Simulation summary

ZnPbSi4N2 (space group P-6m2), on the lattice of ZnPbGe4N2 | rev-vdW-DF2 | density of states within about 0.2 eV of the Fermi energy: 0.324 states/eV per atom